DFT results

ZnCdSeTe (space group Pmn2₁, No. 31), substitutional In impurity at the Zn site, substitution level 1/8; r2SCAN+D3(BJ)-ATM; substitution energy 1.1 eV
Ni6Zn2N (space group Fm-3m); r2SCAN+rVV10; near-Fermi-level density of states (DOS, window half-width ≈ 0.2 eV) 0.642 states/eV per atom
La8AuZn2 (space group P-1), neutral Au-on-Zn antisite, 33-atom cell, from the pure elements; HSE06 (remark: doubtful: it includes the strain energy of another functional's geometry); formation energy E_f -0.9 eV
InYI₆, neutral Y vacancy in a sheet, periodic cell with 32 atoms; HSE12s; ionization potential 7.0 eV